Computed values

At the LDA level, SnZnNa2S4 in #121 shows a hole effective mass (harmonic mean over directions) of 1.490 mₑ, an arithmetic mean of the Voigt and Reuss shear moduli of 7.29 GPa, an E_Hill of 20.73 GPa, an elastic modulus C11 of 49.69 GPa, an elastic modulus C12 of 45.93 GPa and an elastic modulus C13 of 33.54 GPa. According to HISS+SOC, a neutral Ta vacancy (V_{Ta}) (site 1 of 2) in Nb2Ta4C3 in #157 (27-atom cell) has a DOS within ~0.4 eV of EF of 0.277 states/eV per atom.